First-principles data

BaSrAgSb in F-43m, #216, Bi on the Sb site (Bi_Sb), substituted fraction x = 1/8 / AM05 (remark: doubtful: it includes the strain energy of another functional's geometry) / substitution energy 0.22 eV
Y3RhSi3 in P-1, #2, Ge on the Si site (Ge_Si) (next to 1 Rh, 1 Si and 7 Y), substituted fraction x = 1/12 / r²SCAN / substitution energy -0.17 eV
MgSc3Au2 in Pmc21, #26, In on the Mg site (In_Mg), substituted fraction x = 1/4 / HSE06 (remark: doubtful: it includes the strain energy of another functional's geometry) / substitution energy -0.28 eV
hexagonal Mn3Ge in P63/mmc, #194, Sc on the Mn site (Sc_Mn), substituted fraction x = 1/18 / HSE06 (remark: doubtful: it includes the strain energy of another functional's geometry) / substitution energy 1.99 eV
SnGe2SiSe8 in P2, #3, Cl on the Se site (Cl_Se) (next to 1 Si and 1 Sn), substituted fraction x = 1/16 / r²SCAN / substitution energy -0.10 eV
Ir3Ni4 in I4/mmm, #139, Ru on the Ir site (Ru_Ir) (next to 8 Ir and 4 Ni), substituted fraction x = 1/15 / r²SCAN+rVV10 / substitution energy 0.01 eV
Ag2CuAl in P4mm, #99, Ga on the Al site (Ga_Al), substituted fraction x = 1/8 / HSE06 / substitution energy 0.26 eV
cubic perovskite BaNbO3, Sb on the Nb site (Sb_Nb), substituted fraction x = 1/8 / r²SCAN (remark: doubtful) / substitution energy 5.91 eV
Pb2CdS2Se in I4/mmm, Ga substituting for Pb, 1 in 10 / PET-OMat-S (machine-learned potential) / substitution energy 0.37 eV
Cu2GeS2Te in Imm2, #44, N on the S site (N_S), substituted fraction x = 1/10 / PBEsol / substitution energy 1.94 eV
protactinium diphosphide in P4/nmm, #129, W on the Pa site (W_Pa), substituted fraction x = 1/8 / MACE-MPA-0 (machine-learned potential) / substitution energy 3.99 eV
Rb2PtH6 in Fm-3m, #225, Cs on the Rb site (Cs_Rb), substituted fraction x = 1/16 / LDA (remark: doubtful: it includes the strain energy of another functional's geometry) / substitution energy 0.06 eV
MgIrP in Pnma, #62, Al on the Mg site (Al_Mg), substituted fraction x = 1/8 / rMS-RPBEl (remark: doubtful: it includes the strain energy of another functional's geometry) / substitution energy 0.99 eV
CaLa2Ni4Ga2 in C2/m, #12, Co on the Ni site (Co_Ni) (4-fold site), substituted fraction x = 1/12 / r²SCAN+rVV10 (remark: doubtful: it includes the strain energy of another functional's geometry) / substitution energy 0.82 eV
4Hb-TaSe2 in P63/mmc, Sn substituting for Se (site 2 of 2), 1 in 24 / LDA (remark: doubtful: it includes the strain energy of another functional's geometry) / substitution energy 2.10 eV
rock-salt ScSe in Fm-3m, I substituting for Se, 1 in 16 / r²SCAN / substitution energy 2.63 eV
wolframite-type scandium niobate in P2/c, #13, Ag on the Sc site (Ag_Sc), substituted fraction x = 1/4 / PBEsol / substitution energy 10.34 eV
W2TiMoS8 in P3m1, Bi substituting for Mo, 1 in 4 / LDA (remark: doubtful: it includes the strain energy of another functional's geometry) / substitution energy 6.79 eV
Na3CrH6 in R-3, Mn substituting for Cr, 1 in 7 / r²SCAN / substitution energy 0.55 eV
Zn6S3SeTe2 in P1, #1, As on the S site (As_S) (site 1 of 3), substituted fraction x = 1/6 / PBEsol (remark: doubtful) / substitution energy 1.91 eV
HZn2BO4 in P21, Cu substituting for Zn (site 2 of 2), 1 in 8 / r²SCAN / substitution energy 2.38 eV
V10Si6C in P-31m, #162, W on the vanadium site (W_V) (site 3 of 3), substituted fraction x = 1/20 / optB88-vdW (remark: doubtful: it includes the strain energy of another functional's geometry) / substitution energy 0.58 eV
Ga3Se2S in P3m1, #156, Bi on the S site (Bi_S) (site 2 of 2), substituted fraction x = 1/6 / PBEsol+D3(BJ) (remark: doubtful: it includes the strain energy of another functional's geometry) / substitution energy 2.50 eV
Mg3Rh2PdIn3 in P-62m, #189, Ag on the Rh site (Ag_Rh), substituted fraction x = 1/6 / AM05 (remark: doubtful: it includes the strain energy of another functional's geometry) / substitution energy 0.66 eV
Cd2SSe in P-4m2, Br substituting for Se, 1 in 8 / HSE06 (remark: doubtful: it includes the strain energy of another functional's geometry) / substitution energy 0.92 eV
A15 Nb3Te, In on the Nb site (In_Nb), substituted fraction x = 1/24 / HSE06 / substitution energy 2.68 eV
BeCu2Br4 in I-42m, #121, Se on the Br site (Se_Br), substituted fraction x = 1/20 / HSE06 (remark: doubtful: it includes the strain energy of another functional's geometry) / substitution energy 1.47 eV
Ca4Cu in P-1, #2, Li on the Cu site (Li_Cu), substituted fraction x = 1/6 / PET-OMAD-S (machine-learned potential) (remark: doubtful) / substitution energy 0.41 eV
MnAlSi in P4/nmm, #129, In on the Al site (In_Al), substituted fraction x = 1/8 / PBEsol / substitution energy 0.97 eV
In4Al3As2Sb5 in Cm, Sn substituting for Al (next to 4 Sb), 1 in 9 / mBEEF (remark: doubtful: it includes the strain energy of another functional's geometry) / substitution energy 1.15 eV
TaNbC2 in P-6m2, Si substituting for C (next to 3 Nb and 2 Ta), 1 in 16 / PBEsol (remark: doubtful) / substitution energy 3.09 eV
CuSbSe in P213, Mn substituting for Sb, 1 in 8 / LDA (remark: doubtful: it includes the strain energy of another functional's geometry) / substitution energy 1.41 eV